* ThCr2Si2-type BaPd2As2 in I4/mmm: r2SCAN density of states within about 0.2 eV of the Fermi level 0.437 states/eV per atom
* HfTaC in R3m: RPBE density of states within about 0.2 eV of the Fermi level 0.630 states/eV per atom, mean Fermi velocity 4.036 10⁵ m/s
* rock-salt ZrC in Fm-3m: PBE elastic constant C44 151.4 GPa [observed: C44 159.3 GPa (single crystal, 298 K, carbon-deficient, ZrC0.89 to ZrC0.94)]
* Ni3Sb2PBr in C2: PBEsol energy of formation -0.17 eV per atom
* CuCr4AlS8 in F-43m: SevenNet-l3i5 (machine-learned potential) volume 17.7 Å³ per atom
* wurtzite CdTe in P63mc: PBE+D3 lowest optical phonon at the zone centre (negative if imaginary) 23.05 cm⁻¹
* NbSe2, two-dimensional (2D) nanosheet, +1% biaxial strain in its plane: r2SCAN density of states within about 0.2 eV of the Fermi level 0.969 states/eV per atom, energy relative to the unstrained cell 2.647 meV/atom, mean in-plane stress, positive in tension 1.244 N/m
* rhombohedral CsGeCl3 in R3m: PBE hole mass (harmonic mean over directions) 0.284 m_e